At the transition-state theory on r²SCAN+rVV10 level, the reaction HfCl4 → HfCl3* + Cl* at a full inhibitor layer of ethanol (bound by EtOH + OH* → C2H5O* + H2O; 5.9 per nm²), less one molecule per cell, on a-HfO₂ with a surface OH coverage of 6.7 per nm² (1.19 nm² slab cell, gas phase at 10 Pa) (remark: not checked against measurements; one patch of a glass that a learned potential made; the product can fall back, so it assumes a further step that takes 1 s; the top may be a constrained point on the way into the layer; with estimated vibrations) shows a log10 of the net rate per site in s⁻¹, ignoring competing reactions (150 °C) of -2.9, a log10 of the net rate per site in s⁻¹, ignoring competing reactions (250 °C) of -4.9 and a log10 of the net rate per site in s⁻¹, ignoring competing reactions (350 °C) of -6.3.

According to transition-state theory on rev-vdW-DF2//r²SCAN+rVV10, the reaction Mo(MeCp)(CO)2(NO) → Mo(MeCp)(CO)(NO)* + CO* (Mo(MeCp)(CO)2(NO) = dicarbonyl(methylcyclopentadienyl)(nitrosyl)molybdenum) at a full inhibitor layer of acetic acid (bound by AcOH → C2H3O2* + ½ H2; 7.4 per nm²) on clean W(110) surface (1.48 nm² slab cell, gas phase at 10 Pa) (remark: not checked against measurements; a product has no bond to the surface, and might desorb; the inhibitors move aside, over an unknown barrier; the product can fall back, so it assumes a further step that takes 1 s; with estimated vibrations) has a log10 of the net rate per site in s⁻¹, ignoring competing reactions (150 °C) of -35.0, a log10 of the net rate per site in s⁻¹, ignoring competing reactions (250 °C) of -31.8 and a log10 of the net rate per site in s⁻¹, ignoring competing reactions (350 °C) of -29.6.

According to transition-state theory on r²SCAN+rVV10, the reaction MoCl5 → MoCl4* + Cl* at a full inhibitor layer of acetic acid (bound by AcOH → C2H3O2* + ½ H2; 7.2 per nm²), less one molecule per cell, on bare Pt(111) (1.67 nm² cell, gas at 10 Pa) (remark: not checked against measurements; each molecule is taken to wait as the bound ion; the adsorbed precursor is ionized, so this holds only at about one per cell; the inhibitors move aside, over an unknown barrier; the product can fall back, so it assumes a further step that takes 1 s; with estimated vibrations) has a log10 of the net rate per site in s⁻¹, ignoring competing reactions (250 °C) of -14.0, a log10 of the net rate per site in s⁻¹, ignoring competing reactions (400 °C) of -12.6 and a log10 of the net rate per site in s⁻¹, ignoring competing reactions (550 °C) of -12.7.

According to transition-state theory on optB88-vdW//r²SCAN+rVV10, the reaction [C4H9O3P]H* + MoCl5 → [C4H9O3P]MoCl4* + HCl at a full inhibitor layer of butylphosphonic acid (bound by BuPO3H2 + OH* → PC4H10O3* + H2O; 5.4 per nm²) on a-Al₂O₃ with a surface OH coverage of 7.2 per nm² (1.11 nm² slab cell, gas phase at 10 Pa) (remark: not checked against measurements; a chelated product may be lower; from a constrained structure, not a true saddle; one patch of a glass that a learned potential made; the reference layer relaxed to a lower form; the slab has a lower form; the true top may be higher; with estimated vibrations) has a log10 of the net rate per site in s⁻¹, ignoring competing reactions (250 °C) of -11.7, a log10 of the net rate per site in s⁻¹, ignoring competing reactions (400 °C) of -9.6 and a log10 of the net rate per site in s⁻¹, ignoring competing reactions (550 °C) of -8.3.

At the transition-state theory on rev-vdW-DF2//r²SCAN+rVV10 level, the reaction [C2H3O2]* + HfCl4 → Cl* + [C2H3O2]HfCl3* at a full inhibitor layer of acetic acid (bound by AcOH → C2H3O2* + ½ H2; 6.7 per nm²), less one molecule per cell, on clean Cu(111) surface (1.48 nm² slab cell, gas phase at 10 Pa) (remark: not checked against measurements; a higher saddle may lie on the way; from a constrained structure, not a true saddle; the product can fall back, so it assumes a further step that takes 1 s; with estimated vibrations) shows a log10 of the net rate per site in s⁻¹, ignoring competing reactions (150 °C) of -3.6, a log10 of the net rate per site in s⁻¹, ignoring competing reactions (250 °C) of -2.9 and a log10 of the net rate per site in s⁻¹, ignoring competing reactions (350 °C) of -2.5.

At the transition-state theory on HSE06-D3(BJ)//r²SCAN+rVV10 level, the reaction [C2H3O2]* + WF6 → F* + [C2H3O2]WF5 at a full inhibitor layer of acetic acid (bound by AcOH + OH* → C2H3O2* + H2O; 3.4 per nm²) on amorphous SiO2 with 4.1 OH per nm² (1.45 nm² cell, gas at 10 Pa) (remark: not checked against measurements; an unconfirmed saddle; one patch of a glass that a learned potential made; the slab has a lower form; with estimated vibrations) shows a log10 of the net rate per site in s⁻¹, ignoring competing reactions (250 °C) of -12.3, a log10 of the net rate per site in s⁻¹, ignoring competing reactions (400 °C) of -9.8 and a log10 of the net rate per site in s⁻¹, ignoring competing reactions (550 °C) of -8.2.

At the transition-state theory on r²SCAN+rVV10 level, the reaction O-H* + MoO2(acac)2 → O-MoO(OH)(acac)2* (MoO2(acac)2 = bis(acetylacetonato)dioxomolybdenum) on amorphous WO₃ with 4.1 OH/nm² (model of the native oxide on W) (1.46 nm² slab cell, gas phase at 10 Pa) (remark: this method missed its lab check on sticking probabilities; a lower path may exist; one patch of a glass that a learned potential made; the product can fall back, so it assumes a further step that takes 1 s; with estimated vibrations) shows a log10 of the net rate per site in s⁻¹, ignoring competing reactions (150 °C) of -9.9, a log10 of the net rate per site in s⁻¹, ignoring competing reactions (250 °C) of -10.3, a log10 of the net rate per site in s⁻¹, ignoring competing reactions (350 °C) of -11.5 and a log10 of the net rate per site in s⁻¹, ignoring competing reactions (450 °C) of -12.3.

According to transition-state theory on HSE06-D3(BJ)//r²SCAN+rVV10, the reaction [C4H10O3P]* + Ru(tmm)(CO)3 → [C4H10O3P]Ru(tmm)(CO)2* + CO (Ru(tmm)(CO)3 = tricarbonyl(trimethylenemethane)ruthenium) at a full inhibitor layer of butylphosphonic acid (bound by BuPO3H2 + H* → PC4H10O3* + H2; 5.1 per nm²) on Si(100)-(2×1) with two H per dimer, one on each dimer atom (1.18 nm² slab cell, gas phase at 10 Pa) (remark: not checked against measurements; from a constrained structure, not a true saddle; the final products' energy is unknown; with estimated vibrations) has a log10 of the net rate per site in s⁻¹, ignoring competing reactions (150 °C) of -69.0, a log10 of the net rate per site in s⁻¹, ignoring competing reactions (250 °C) of -55.7 and a log10 of the net rate per site in s⁻¹, ignoring competing reactions (350 °C) of -46.6.

According to transition-state theory on optB88-vdW//r²SCAN+rVV10, the reaction Ti(NMe2)4 → Ti(NMe2)3* + NMe2* (Ti(NMe2)4 = tetrakis(dimethylamido)titanium) at a full inhibitor layer of butanethiol (bound by BuSH → C4H9S* + ½ H2; 5.7 per nm²), less one molecule per cell, on clean Ru(0001) surface (1.57 nm² slab cell, gas phase at 10 Pa) (remark: not checked against measurements; from a constrained structure, not a true saddle; the final products' energy is unknown; with estimated vibrations) has a log10 of the net rate per site in s⁻¹, ignoring competing reactions (150 °C) of -55.4, a log10 of the net rate per site in s⁻¹, ignoring competing reactions (250 °C) of -46.2 and a log10 of the net rate per site in s⁻¹, ignoring competing reactions (350 °C) of -39.8.

According to transition-state theory on HSE06-D3(BJ)//r²SCAN+rVV10, the reaction [C5H7O2]* + Ti(NMe2)4 → NMe2* + [C5H7O2]Ti(NMe2)3 (Ti(NMe2)4 = tetrakis(dimethylamido)titanium) at a full inhibitor layer of acetylacetone (enol) (bound by Hacac + NH2* → C5H7O2* + NH3; 3.4 per nm²), less one molecule per cell, on non-crystalline Si₃N₄ with 4.3 surface NH₂ and 4.3 surface NH per square nanometer (1.16 nm² slab cell, gas phase at 10 Pa) (remark: not checked against measurements; from a constrained structure, not a true saddle; its edge-sharing tetrahedra may be unusually reactive; one patch of a glass that a learned potential made; the final products' energy is unknown; the slab has a lower form; with estimated vibrations) has a log10 of the net rate per site in s⁻¹, ignoring competing reactions (150 °C) of -45.7, a log10 of the net rate per site in s⁻¹, ignoring competing reactions (250 °C) of -37.7 and a log10 of the net rate per site in s⁻¹, ignoring competing reactions (350 °C) of -32.3.

According to transition-state theory on r²SCAN+rVV10, the reaction MoCl5 → MoCl4* + Cl* at a full inhibitor layer of CF3COOH (bound by CF3COOH → C2OF3* + O* + ½ H2; 3.9 per nm²) on bare Mo(110) (1.54 nm² cell, gas at 10 Pa) (remark: not checked against measurements; a product has no bond to the surface, and might desorb; from a constrained structure, not a true saddle; the inhibitors move aside, over an unknown barrier; the product can fall back, so it assumes a further step that takes 1 s; with estimated vibrations) has a log10 of the net rate per site in s⁻¹, ignoring competing reactions (250 °C) of 1.9, a log10 of the net rate per site in s⁻¹, ignoring competing reactions (400 °C) of -1.7 and a log10 of the net rate per site in s⁻¹, ignoring competing reactions (550 °C) of -4.0.

At the transition-state theory on r²SCAN+rVV10 level, the reaction MoO2Cl2 → MoO2Cl* + Cl* at a full inhibitor layer of (dimethylamino)trimethylsilane (bound by SiMe3(NMe2) + H* → SiC3H9* + C2H7N; 3.4 per nm²), less one molecule per cell, on amorphous InGaZnO4 with 6.9 OH per nm² (1.16 nm² cell, gas at 10 Pa) (remark: not checked against measurements; one patch of a glass that a learned potential made; the product can fall back, so it assumes a further step that takes 1 s; the slab has a lower form; with estimated vibrations) shows a log10 of the net rate per site in s⁻¹, ignoring competing reactions (250 °C) of 4.0, a log10 of the net rate per site in s⁻¹, ignoring competing reactions (400 °C) of 0.6 and a log10 of the net rate per site in s⁻¹, ignoring competing reactions (550 °C) of -1.9.

According to transition-state theory on ωB97M-V//r²SCAN+rVV10, the reaction O-H* + MoO2Cl2 → O-MoO2Cl* + HCl at a full inhibitor layer of butylphosphonic acid (bound by BuPO3H2 + OH* → PC4H10O3* + H2O; 4.5 per nm²) on hydroxylated monoclinic ZrO₂(-111) with 4.5 bridging OH nm⁻² (1.33 nm² slab cell, gas phase at 10 Pa) (remark: not checked against measurements; from a constrained structure, not a true saddle; the final products' energy is unknown; the reference layer relaxed to a lower form; with estimated vibrations) has a log10 of the net rate per site in s⁻¹, ignoring competing reactions (250 °C) of -31.5, a log10 of the net rate per site in s⁻¹, ignoring competing reactions (400 °C) of -24.8 and a log10 of the net rate per site in s⁻¹, ignoring competing reactions (550 °C) of -20.6.

According to transition-state theory on rev-vdW-DF2//r²SCAN+rVV10, the reaction Hf(OiPr)4 → Hf(OiPr)3* + OiPr* (Hf(OiPr)4 = tetraisopropoxohafnium) on amorphous Ta2O5 with 4.7 OH per nm² (1.27 nm² cell, gas at 10 Pa) (remark: this method missed its lab check on sticking probabilities; crowded by its periodic images; one patch of a glass that a learned potential made; the adsorbed molecule has a nearly broken bond; the product can fall back, so it assumes a further step that takes 1 s; the saddle may be that of another motion; the slab has a lower form; with estimated vibrations) has a log10 of the net rate per site in s⁻¹, ignoring competing reactions (150 °C) of 4.1, a log10 of the net rate per site in s⁻¹, ignoring competing reactions (250 °C) of 4.0, a log10 of the net rate per site in s⁻¹, ignoring competing reactions (350 °C) of 2.1 and a log10 of the net rate per site in s⁻¹, ignoring competing reactions (450 °C) of -0.8.

According to transition-state theory on optB88-vdW//r²SCAN+rVV10, the reaction [C5H14NSi]* + CoCp2 → C5H5* + [C5H14NSi]Co(C5H5)* (CoCp2 = bis(cyclopentadienyl)cobalt) at a full inhibitor layer of (dimethylamino)trimethylsilane (bound by SiMe3(NMe2) → SiC5H14N* + ½ H2; 2.0 per nm²) on clean Co(0001) surface (1.47 nm² slab cell, gas phase at 10 Pa) (remark: not checked against measurements; from a constrained structure, not a true saddle; its electronic state is in doubt; the final products' energy is unknown; with estimated vibrations) has a log10 of the net rate per site in s⁻¹, ignoring competing reactions (150 °C) of -22.9, a log10 of the net rate per site in s⁻¹, ignoring competing reactions (250 °C) of -18.8 and a log10 of the net rate per site in s⁻¹, ignoring competing reactions (350 °C) of -15.9.

According to transition-state theory on ωB97M-V//r²SCAN+rVV10, the reaction C3H9Si* + H2O → C3H10OSi + H* at a full inhibitor layer of (dimethylamino)trimethylsilane (bound by SiMe3(NMe2) + H* → SiC3H9* + C2H7N; 3.4 per nm²) on a-TiO₂ with a surface OH coverage of 4.1 per nm² (1.46 nm² slab cell, gas phase at 10 Pa) (remark: r2SCAN+rVV10 missed its lab check on layers' densities and losses; one patch of a glass that a learned potential made; with estimated vibrations) has a log10 of the net rate per site in s⁻¹, ignoring competing reactions (150 °C) of -10.1, a log10 of the net rate per site in s⁻¹, ignoring competing reactions (250 °C) of -8.0, a log10 of the net rate per site in s⁻¹, ignoring competing reactions (350 °C) of -6.6 and a log10 of the net rate per site in s⁻¹, ignoring competing reactions (450 °C) of -5.6.